monoclinic TaMoIr10 (space group C2/m, monoclinic)
functional: PET-OMat-S (machine-learned potential)
V/N: 14.8 Å³/atom

rhombohedral Ag3ScCl6 (space group R-3, rhombohedral)
functional: PBEsol
V/N: 22.6 Å³/atom